First-principles data

compound, symmetry, system, theory, theoretical band gap [eV]
cadmium mercury zinc sulfide CdHgZn5S7, R3m, -, HSEsol, 1.84
LiBSe2, I-42d, external pressure of 3 GPa, rMGGAC, 2.63